Computed values

P-type transport in monoclinic TlBSe₃ (space group Cc) was studied in HSE06+SOC, where its absolute Seebeck coefficient S(T = 300 K) at doping level N = 1e+18 cm⁻³ equals 532 uV/K, its absolute Seebeck coefficient S(T = 300 K) at doping level N = 1e+19 cm⁻³ equals 335 uV/K, its absolute Seebeck coefficient S(T = 300 K) at doping level N = 1e+20 cm⁻³ equals 151 uV/K and its absolute Seebeck coefficient S(T = 300 K) at doping level N = 1e+21 cm⁻³ equals 38 uV/K.
Within r²SCAN, tetragonal Sr₂CuGa₇ (space group P4̄m2) is found to have a maximum phonon energy of 28 meV.
Within r²SCAN, monoclinic CaAl₄O₇ (CA2) (space group C2/c) is found to have an average second-order on-site IFC of Ca atoms of 128 N/m, an average second-order on-site IFC of Al atoms of 457 N/m and an average second-order on-site IFC of O atoms of 296 N/m.
monoclinic CrTiVSe₄ (space group Cm) was studied in r²SCAN, where its centroid of the Cr-projected phonon DOS equals 207 cm-1, its centroid of the Ti-projected phonon DOS equals 205 cm-1, its centroid of the V-projected phonon DOS equals 196 cm-1 and its centroid of the Se-projected phonon DOS equals 159 cm-1.
Within r2SCAN+SOC, electrons in orthorhombic Cu2GeSe3 (space group Imm2) (remark: The undoped crystal's own electrons and holes change the coefficient by 10 μV/K or more up to 10²⁰ per cm³ at 300 K, up to 10²⁰ at 600 K and up to 10²¹ at 900 K, and the second set's often at heavier doping and lower temperature too. Those values, of which some even have their sign reversed, hang on the overlap, and on giving electrons and holes the same relaxation time. r2SCAN can close a real gap) is found to have an absolute Seebeck coefficient S(T = 300 K) at doping level N = 1e+18 cm⁻³ of 3 uV/K, an absolute Seebeck coefficient S(T = 300 K) at doping level N = 1e+19 cm⁻³ of 2 uV/K, an absolute Seebeck coefficient S(T = 300 K) at doping level N = 1e+20 cm⁻³ of -3 uV/K and an absolute Seebeck coefficient S(T = 300 K) at doping level N = 1e+21 cm⁻³ of -25 uV/K.
Holes in Y2CdGe2 (space group P4/mbm) was studied in r2SCAN+SOC (remark: The undoped crystal's own electrons and holes change the coefficient by 10 μV/K or more up to 10²¹ per cm³ at 300 K, up to 10²¹ at 600 K and up to 10²¹ at 900 K, and the second set's often at heavier doping and lower temperature too. Those values, of which some even have their sign reversed, hang on the overlap, and on giving electrons and holes the same relaxation time. r2SCAN can close a real gap. HSE06 gives these bands no gap), where its absolute Seebeck coefficient S(T = 300 K) at doping level N = 1e+18 cm⁻³ equals -1 uV/K, its absolute Seebeck coefficient S(T = 300 K) at doping level N = 1e+19 cm⁻³ equals -1 uV/K, its absolute Seebeck coefficient S(T = 300 K) at doping level N = 1e+20 cm⁻³ equals -1 uV/K and its absolute Seebeck coefficient S(T = 300 K) at doping level N = 1e+21 cm⁻³ equals 0 uV/K.
Within r²SCAN, Cu2HgGeSe3S (space group Cm) is found to have a V/N of 22 Å3/atom.
Within HSE06+SOC, electron carriers in monoclinic SeS₂ (selenium disulphide) (space group C2) is found to have an absolute Seebeck coefficient S(T = 900 K) at doping level N = 1e+18 cm⁻³ of -739 uV/K, an absolute Seebeck coefficient S(T = 900 K) at doping level N = 1e+19 cm⁻³ of -541 uV/K, an absolute Seebeck coefficient S(T = 900 K) at doping level N = 1e+20 cm⁻³ of -349 uV/K and an absolute Seebeck coefficient S(T = 900 K) at doping level N = 1e+21 cm⁻³ of -186 uV/K.
Within r2SCAN+SOC, p-type transport in trigonal SrAs₂O₆ (space group P3̄1m) (remark: The holes are so heavy that they may hop rather than move in bands, which the calculation assumes) is found to have an absolute Seebeck coefficient S(T = 300 K) at doping level N = 1e+18 cm⁻³ of 833 uV/K, an absolute Seebeck coefficient S(T = 300 K) at doping level N = 1e+19 cm⁻³ of 635 uV/K, an absolute Seebeck coefficient S(T = 300 K) at doping level N = 1e+20 cm⁻³ of 436 uV/K and an absolute Seebeck coefficient S(T = 300 K) at doping level N = 1e+21 cm⁻³ of 240 uV/K.
Within r2SCAN+U, triclinic MnMoO₃(SeO₃)·H₂O (space group P1̄) is found to have a specific heat at constant volume at 298 K of 0.589 J g⁻¹ K⁻¹.
monoclinic CuNiFe₄O₈ (space group C2/m) (T/K = 600) was studied in r2SCAN+U, where its lattice thermal conductivity κL equals 9.2 W m-1 K-1, its lattice contribution to thermal conductivity in the isotopically pure limit equals 9.2 W m-1 K-1, its polycrystalline lattice thermal conductivity (100 nm grain size) equals 5.8 W m-1 K-1, its phonon thermal diffusivity equals 2.5 mm²/s, its heat capacity at constant volume (Cv) equals 3.68 MJ/(m³ K) and its heat-capacity-weighted anharmonic phonon linewidth as a percentage of frequency equals 3.4.
cubic Ni₃Ga₇ (space group Im3̄m) was studied in r²SCAN, where its intrinsic resistivity at 300 K equals 15 μΩ-cm.